compound, space group, case, theory, result
trigonal S1 Se7 V4, No. 156, "collinear AFM, moments changing sign from one (0001) plane to the next", MS-PBEl, magnetic moment 0.00 μB/atom
In3Al2Sb4As, Imm2, -, GGA-PBEsol, transverse speed of sound in a polycrystal 2.180 km/s; elastic Debye temperature 230.4 K